Simulation summary

Q: What does r2SCAN give for ZnFe$_2$ in P-3m1?
A: The shear modulus is 63 GPa and the Young's modulus is 165 GPa.

Q: What does r2SCAN give for pyrochlore samarium stannate?
A: The shear modulus is 99 GPa and the Young's modulus is 251 GPa.

Q: What does r²SCAN+D4 give for TaBSe in R-3m?
A: The shear modulus is 48 GPa and the Young's modulus is 118 GPa.

Task: estimate the r2SCAN result for rutile iron dioxide.
Answer: shear modulus 71 GPa and Young's modulus 181 GPa